First-principles data

Calculations on a free-standing 2D crystal of vanadium disulfide (+3% biaxial strain in its plane) with PBEsol+U yield a lowest optical phonon at the zone centre (negative if imaginary) of 193.2 cm⁻¹.
Calculations on NiFeGe2O6 (space group R-3, no. 148) with DFT-PBE (remark: not the ground state) yield a volume of 11.3 Å³/atom.